Computed values

a-SiO2 with OH coverage of 4.1 nm⁻², C atom (in C6H15O3Si; bonded to 2 H, O and C; one of 3 alike) of the adsorbed product of the step O-H* + Si(OEt)4 → O-Si(OEt)3* + EtOH, coverage = 0.69/nm2
functional: PBEsol ΔSCF on r2SCAN+rVV10 geometries
remark: not checked against measurements; one small patch, and a learned potential made the glass; the surface is metastable, as it has a lower form; the product may have lower forms
core-level C 1s binding-energy shift (relative to C bonded to 2 H, O and C in gaseous Si(OEt)4): -0.02 eV